With r²SCAN+rVV10, we obtain for a slab model of the monoclinic Hf0.5Zr0.5O2 (-111) surface (P21/c, free-standing, 5 cation layers) (alternating Hf/Zr planes, 1 extra O in peroxide form per face per 44 Å² cell) (remark: not checked against measurements) an effective coordination number in cation layer 1, counted from the surface with the higher vacuum level of 6.2, an effective coordination number in cation layer 2, counted from the surface with the higher vacuum level of 6.8, an effective coordination number in cation layer 3, counted from the surface with the higher vacuum level of 6.7, an effective coordination number in cation layer 4, counted from the surface with the higher vacuum level of 6.8 and an effective coordination number in cation layer 5, counted from the surface with the higher vacuum level of 6.2.
Calculations on a slab model of the monoclinic ZrO2 (101) surface (P21/c, free-standing, 7 cation layers) (clean surface) with r²SCAN+rVV10 (remark: not checked against measurements) yield a mean effective coordination number CN_eff for cation plane 1 from the top surface and its counterpart from the bottom surface of 4.8, a mean effective coordination number CN_eff for cation plane 2 from the top surface and its counterpart from the bottom surface of 5.9, a mean effective coordination number CN_eff for cation plane 3 from the top surface and its counterpart from the bottom surface of 6.7 and a mean effective coordination number CN_eff for cation plane 4 from the top surface and its counterpart from the bottom surface of 6.5.
Calculations on a free-standing (110) slab of tetragonal (P42/nmc) HfO2 with 2 cation layers (planes indexed in a 3.6 Å × 3.6 Å × 5.2 Å cell, no surface passivation, after symmetry-constrained in-plane cell relaxation, using pre-relaxation areas) with r²SCAN+rVV10 (remark: not checked against measurements; the film left that phase as it relaxed, and what it became depends on the search) yield a mean effective coordination number CN_eff for cation plane 1 from the top surface and its counterpart from the bottom surface of 6.9.
Calculations on a free-standing wurtzite (P6_3mc) AlN(0001) slab with 4 cation layers (2×2 cell, with 1 × (N³⁻ added on the positive face and N³⁻ taken off on the negative face) per 33 Å² cell) with r²SCAN+rVV10 (remark: not checked against measurements) yield an effective coordination number (ECN) in cation layer 1, counting from the positively polarised face of 3.7, an effective coordination number (ECN) in cation layer 2, counting from the positively polarised face of 4.0, an effective coordination number (ECN) in cation layer 3, counting from the positively polarised face of 4.0 and an effective coordination number (ECN) in cation layer 4, counting from the positively polarised face of 3.1.